Computed values

Compound & Space group & Method & Result \\
\hline
TlVCl3 (thallium vanadium chloride) & P63/mmc & r2SCAN+U+rVV10 & E(VB) − E(VB−1) in the spin channel of the valence-band maximum 0.00 eV \\
Cu-Ti-Sn compound Cu2TiSn & P63/mmc & r2SCAN & interband contribution to ε_2 at 0.5 eV 37; interband contribution to ε_2 at 0.75 eV 27; interband contribution to ε_2 at 1 eV 25; interband contribution to ε_2 at 1.25 eV 23; interband contribution to ε_2 at 1.5 eV 22; interband contribution to ε_2 at 2 eV 26 \\